Simulation summary

We ran harmonic transition-state theory on r2SCAN+rVV10//rev-vdW-DF2 on H₂* → 2 H* on Me-amd-precovered Ru(0001) (3.1 Me-amd nm⁻²) (1.59 nm² cell, Me-amd: N,N'-dimethylacetamidinate) (remark: the same calculation in rev-vdW-DF2 missed its lab check on clean surfaces' barriers; an adsorbed state may be short-lived; no saddle was found on the path) and found that its base-10 logarithm of the forward reaction rate constant in s⁻¹ at 200 °C is 13.0, its base-10 logarithm of the forward reaction rate constant in s⁻¹ at 300 °C is 13.1 and its base-10 logarithm of the forward reaction rate constant in s⁻¹ at 400 °C is 13.1. We ran harmonic transition-state theory on RPBE//rev-vdW-DF2 on the reaction MoH2(EtCp)2* + H* → MoH(EtCp)2* + H2* on Mo(110) precovered with 9.1 H per nm² (supercell area of 1.75 nm²) (remark: an adsorbate's ring lies on the surface, and has nearly left its metal; the barrier may be too high, as the path starts above the reactants' lowest state; may be too fast, as any rise to the separated fragments isn't counted) and found that its log10 of the forward rate coefficient in s⁻¹ per surface site at 200 °C, for unit coverages of the reactants is -11.8, its log10 of the forward rate coefficient in s⁻¹ per surface site at 300 °C, for unit coverages of the reactants is -7.4 and its log10 of the forward rate coefficient in s⁻¹ per surface site at 400 °C, for unit coverages of the reactants is -4.3. When the reaction Co(CH2CCH2)(CO)3* → Co(CH2CCH2)(CO)2* + CO* on Co(0001) is calculated with harmonic transition-state theory on rev-vdW-DF2 (remark: this method missed its lab check on barriers; a ligand is bound by another atom than usual), the base-10 logarithm of the forward reaction rate constant in s⁻¹ at 200 °C is 11.8, the base-10 logarithm of the forward reaction rate constant in s⁻¹ at 300 °C is 12.1 and the base-10 logarithm of the forward reaction rate constant in s⁻¹ at 400 °C is 12.3. We ran harmonic transition-state theory on r2SCAN+rVV10//rev-vdW-DF2 on CHCCHCHCCH₂C(a) → CCH₂CCHCHCC(a) + H(a) on the Ir(100) facet (remark: the same calculation in rev-vdW-DF2 missed its lab check on barriers) and found that its base-10 logarithm of the forward reaction rate constant in s⁻¹ at 200 °C is 4.2, its base-10 logarithm of the forward reaction rate constant in s⁻¹ at 300 °C is 5.8, its base-10 logarithm of the forward reaction rate constant in s⁻¹ at 400 °C is 6.9 and its log10 of the backward rate constant in site⁻¹ s⁻¹ at 300 °C and unit coverages is 6.2. When MoBr₄* + H* → MoBr₃* + HBr* on Si-terminated tetragonal MoSi₂(112) at a precoverage of 7.3 H/nm² (supercell area of 1.24 nm²) is calculated with harmonic transition-state theory on r2SCAN+rVV10//rev-vdW-DF2 (remark: the same calculation in rev-vdW-DF2 missed its lab check on clean surfaces' barriers; the surface itself rearranges; the layer rearranges into a higher form than its reference, and a lower one may exist; only an estimate, as no saddle converged; may be too fast, as any rise to the separated fragments isn't counted), the log10 of the forward rate coefficient in s⁻¹ per surface site at 200 °C, for unit coverages of the reactants is -8.7, the log10 of the forward rate coefficient in s⁻¹ per surface site at 300 °C, for unit coverages of the reactants is -4.7 and the log10 of the forward rate coefficient in s⁻¹ per surface site at 400 °C, for unit coverages of the reactants is -1.9. We ran harmonic transition-state theory on RPBE//rev-vdW-DF2 on the reaction Ti(N(CH3)2)2Cl2* → Ti(CH3NCH2)(N(CH3)2)Cl2* + H* on Si-terminated C54-TiSi2(111) precovered with 3.7 N(CH3)2 per nm² (supercell area of 1.36 nm²) (remark: may be too fast, as any rise to the separated fragments isn't counted; the reactant is unbound in this method, so this means little) and found that its base-10 logarithm of the forward reaction rate constant in s⁻¹ at 200 °C is -6.4, its base-10 logarithm of the forward reaction rate constant in s⁻¹ at 300 °C is -3.1 and its base-10 logarithm of the forward reaction rate constant in s⁻¹ at 400 °C is -0.8. We ran harmonic transition-state theory on rev-vdW-DF2 on the dissociation of Al(C₂H₅)₃* into Al(C₂H₅)₂* and C₂H₅* on the Al-terminated Al₃Ti(110) slab precovered by N(CH₃)₂ at 2.9 per nm² (supercell area of 1.4 nm²) (remark: this method missed its lab check on clean surfaces' barriers; it may split as it lands; may be too fast, as any rise to the separated fragments isn't counted) and found that its base-10 logarithm of the forward reaction rate constant in s⁻¹ at 200 °C is 7.1, its base-10 logarithm of the forward reaction rate constant in s⁻¹ at 300 °C is 7.8 and its base-10 logarithm of the forward reaction rate constant in s⁻¹ at 400 °C is 8.2. We ran harmonic transition-state theory on r2SCAN+rVV10//rev-vdW-DF2 on the dissociation of Rh(cyclo[C(CH₂)CHCHCHCH])(CHD)* into Rh(CHD)* and cyclo[C(CH₂)CHCHCHCH]* on the Rh(100) surface (chd: 1,3-cyclohexadiene) (remark: the same calculation in rev-vdW-DF2 missed its lab check on barriers; an adsorbate's ring lies on the surface, and has nearly left its metal) and found that its base-10 logarithm of the forward reaction rate constant in s⁻¹ at 200 °C is 11.1, its base-10 logarithm of the forward reaction rate constant in s⁻¹ at 300 °C is 11.4 and its base-10 logarithm of the forward reaction rate constant in s⁻¹ at 400 °C is 11.5. We ran harmonic transition-state theory on RPBE//rev-vdW-DF2 on C₂H₂(a) → CHC(a) + H(a) on the Al-terminated (100) face of NiAl and found that its base-10 logarithm of the forward reaction rate constant in s⁻¹ at 200 °C is -2.1, its base-10 logarithm of the forward reaction rate constant in s⁻¹ at 300 °C is 0.6, its base-10 logarithm of the forward reaction rate constant in s⁻¹ at 400 °C is 2.5, its log10 of the backward rate constant in site⁻¹ s⁻¹ at 300 °C and unit coverages is 4.9 and its log10 of the reactive sticking probability at 300 °C is 0.0. When the reaction Pt(CH3)2(CO)2* → Pt(CH2)(CH3)(CO)2* + H* on Si-terminated PtSi(011) (axes b < a < c) precovered with 15.8 Si per nm² (1.58 nm² cell) is calculated with harmonic transition-state theory on rev-vdW-DF2 (remark: this method missed its lab check on clean surfaces' barriers; the surface itself rearranges; the search may have missed a lower arrangement of the layer; a lower path, on which other bonds change too, may exist; may be too fast, as any rise to the separated fragments isn't counted), the base-10 logarithm of the forward reaction rate constant in s⁻¹ at 200 °C is -0.9, the base-10 logarithm of the forward reaction rate constant in s⁻¹ at 300 °C is 1.4, the base-10 logarithm of the forward reaction rate constant in s⁻¹ at 400 °C is 3.1 and the log10 of the reactive sticking probability at 300 °C is -7.0. We ran harmonic transition-state theory on rev-vdW-DF2 on decomposition of Al(CH₃O)(CH₃)₂* to Al(CH₃O)(CH₃)* + CH₃* on D0₂₃-structured (I4/mmm) ZrAl₃(110) with Al termination (remark: this method missed its lab check on barriers; no saddle, as the path falls straight to the products) and found that its base-10 logarithm of the forward reaction rate constant in s⁻¹ at 200 °C is 13.0, its base-10 logarithm of the forward reaction rate constant in s⁻¹ at 300 °C is 13.1, its base-10 logarithm of the forward reaction rate constant in s⁻¹ at 400 °C is 13.1, its log10 of the backward rate constant in site⁻¹ s⁻¹ at 300 °C and unit coverages is 11.1 and its log10 of the reactive sticking probability at 300 °C is 0.0. When the reaction Hf(CH3O)(MeCp)2(CH3)* + H* → Hf(MeCp)2(CH3)* + CH3OH* on Hf/N-terminated HfN(100) is calculated with harmonic transition-state theory on optB88-vdW//rev-vdW-DF2 (remark: the same calculation in rev-vdW-DF2 missed its lab check on barriers; the barrier may be far too high, as the path may not begin at the reactant's lowest pose), the log10 of the forward rate coefficient in s⁻¹ per surface site at 200 °C, for unit coverages of the reactants is -19.0, the log10 of the forward rate coefficient in s⁻¹ per surface site at 300 °C, for unit coverages of the reactants is -13.6, the log10 of the forward rate coefficient in s⁻¹ per surface site at 400 °C, for unit coverages of the reactants is -9.7 and the log10 of the backward rate constant in site⁻¹ s⁻¹ at 300 °C and unit coverages is 4.3. We ran harmonic transition-state theory on rev-vdW-DF2 on the surface reaction CC(O)CC(CF₂)O* → CCCC(CF₂)O* + O* over η2-CuAl(001) (Al/Cu termination, b < c < a setting) (remark: this method missed its lab check on barriers; the surface itself rearranges) and found that its base-10 logarithm of the forward reaction rate constant in s⁻¹ at 200 °C is 2.2, its base-10 logarithm of the forward reaction rate constant in s⁻¹ at 300 °C is 4.2, its base-10 logarithm of the forward reaction rate constant in s⁻¹ at 400 °C is 5.6 and its log10 of the backward rate constant in site⁻¹ s⁻¹ at 300 °C and unit coverages is -3.2. We ran harmonic transition-state theory on optB88-vdW//rev-vdW-DF2 on the elementary step Co(CH₂CHCH₂)(CO)₃* → Co(CO)₃* + CH₂CHCH₂* over the Si termination of CoSi₂(111) in the presence of preadsorbed iodine (6.1 atoms/nm²) (supercell area of 1.49 nm²) (remark: the same calculation in rev-vdW-DF2 missed its lab check on clean surfaces' barriers; the barrier may be far too high, as the path may not begin at the reactant's lowest pose; the layer rearranges into a higher form than its reference, and a lower one may exist; the search may have missed a lower arrangement of the layer; a lower path may have been missed; may be too fast, as any rise to the separated fragments isn't counted) and found that its base-10 logarithm of the forward reaction rate constant in s⁻¹ at 200 °C is -10.2, its base-10 logarithm of the forward reaction rate constant in s⁻¹ at 300 °C is -6.4, its base-10 logarithm of the forward reaction rate constant in s⁻¹ at 400 °C is -3.8 and its log10 of the probability of reaction per impinging gas molecule at 300 °C, provided the layer does not block it is -18.8. When the dissociation of adsorbed CH₃CH₂CH₂CH₂ into adsorbed CH₃CH₂CH₂CH and H on the Al/Ru-terminated RuAl(110) surface is calculated with harmonic transition-state theory on RPBE//rev-vdW-DF2, the base-10 logarithm of the forward reaction rate constant in s⁻¹ at 200 °C is 11.5, the base-10 logarithm of the forward reaction rate constant in s⁻¹ at 300 °C is 11.8, the base-10 logarithm of the forward reaction rate constant in s⁻¹ at 400 °C is 12.0 and the log10 of the backward rate constant in site⁻¹ s⁻¹ at 300 °C and unit coverages is 8.5. We ran harmonic transition-state theory on rev-vdW-DF2 on the reaction HfCp2Cl2* + SiCl3* → HfCp2Cl* + SiCl4* on Si-terminated HfSi(210) (axes b < c < a) (remark: this method missed its lab check on barriers; only an estimate, as no saddle converged; further bonds break past the saddle) and found that its log10 of the forward rate coefficient in s⁻¹ per surface site at 200 °C, for unit coverages of the reactants is -10.4, its log10 of the forward rate coefficient in s⁻¹ per surface site at 300 °C, for unit coverages of the reactants is -6.2 and its log10 of the forward rate coefficient in s⁻¹ per surface site at 400 °C, for unit coverages of the reactants is -3.3. When the reaction MoH2Cp2* + H* → MoH2(Cp)* + CpH* on Si-terminated Mo5Si3(110) is calculated with harmonic transition-state theory on optB88-vdW//rev-vdW-DF2 (remark: the same calculation in rev-vdW-DF2 missed its lab check on barriers; the path may rise further; only an estimate, as no saddle converged), the log10 of the forward rate coefficient in s⁻¹ per surface site at 200 °C, for unit coverages of the reactants is 0.1, the log10 of the forward rate coefficient in s⁻¹ per surface site at 300 °C, for unit coverages of the reactants is 2.6, the log10 of the forward rate coefficient in s⁻¹ per surface site at 400 °C, for unit coverages of the reactants is 4.4 and the log10 of the backward rate constant in site⁻¹ s⁻¹ at 300 °C and unit coverages is -10.7. When the reaction AlH(CH3)2Cl* → Al(CH3)2Cl* + H* on Al-terminated Ni2Al3(10-11) is calculated with harmonic transition-state theory on rev-vdW-DF2 (remark: this method missed its lab check on barriers), the base-10 logarithm of the forward reaction rate constant in s⁻¹ at 200 °C is 9.5, the base-10 logarithm of the forward reaction rate constant in s⁻¹ at 300 °C is 10.1, the base-10 logarithm of the forward reaction rate constant in s⁻¹ at 400 °C is 10.5 and the log10 of the backward rate constant in site⁻¹ s⁻¹ at 300 °C and unit coverages is 10.1.